{"compound": "V_O in a-InGaZnO4 (cooling rate 3 K/ps)", "system": "number of atoms: 168, sample index: 8", "method": "r2SCAN", "remark": "a learned potential made the glass; not checked against measurements; corrected for the glass's own relaxation", "long-range migration barrier from the deepest site (charge +2) [eV]": 1.69}